Computed values

amorphous Ge24Sb17Si14Se22.5Te22.5
functional: hybrid DFT (HSE06)
remark: a learned potential made the glass
calculated electronic band gap ignoring tail states: 1.527 eV

amorphous Ta$_{0.42}$Te$_{0.58}$O$_{2.21}$
functional: r2SCAN+rVV10
remark: a learned potential made the glass
ion-clamped dielectric constant: 4.35
static dielectric constant (electronic + ionic): 21.6

amorphous Co73Hf20Zr7
functional: DFT (r2SCAN)
remark: a learned potential made the glass
vibrational specific heat (harmonic, T = 500 K): 0.286 kJ/(kg K)
vibrational specific heat (harmonic, T = 600 K): 0.288 kJ/(kg K)

amorphous Ge38As29Se33
functional: r2SCAN+rVV10
remark: a learned potential made the glass
material density: 4.75 g/cc

amorphous Al$_{0.78}$Y$_{0.22}$O$_{1.5}$
functional: r2SCAN+rVV10
remark: a learned potential made the glass
material density: 3.611 g/cc
modulus of elasticity: 128.782 GPa
mean coordination of the cations: 4.879
bond length (mean): 1.941 Å
formation energy: -3.364 eV per atom

amorphous Ge$_{0.18}$As$_{0.05}$Te$_{0.4}$S$_{0.37}$
functional: r2SCAN+rVV10
remark: a learned potential made the glass; the alloy has partly unmixed
vibrational specific heat (harmonic, T = 500 K): 0.304 kJ/(kg K)
vibrational specific heat (harmonic, T = 600 K): 0.307 kJ/(kg K)

amorphous Ge$_{0.36}$Si$_{0.14}$Te$_{0.5}$
functional: hybrid DFT (HSE06)
remark: a learned potential made the glass
calculated electronic band gap ignoring tail states: 1.423 eV

amorphous Hf$_{0.45}$Ta$_{0.26}$Zr$_{0.16}$La$_{0.13}$O$_{2.065}$
functional: r2SCAN+rVV10
remark: a learned potential made the glass
material density: 8.056 g/cc
modulus of elasticity: 123.715 GPa
mean coordination of the cations: 6.379
bond length (mean): 2.144 Å
formation energy: -3.542 eV per atom